Task: estimate the r2SCAN+rVV10 result for Ge3In2S6 (R3m).
Answer: lowest optical phonon frequency at Γ (imaginary shown as negative) 28.49 1/cm

Q: What does AM05 give for MnSnAl (P4_2/mmc) (fixed MnGaAl cell)?
A: The density of states N(E) averaged over approximately EF ± 0.2 eV is 0.620 states/eV per atom, the spin polarization P close to the Fermi level is 10.92 % and the largest local magnetic moment (spin contribution) is 1.229 μ_B.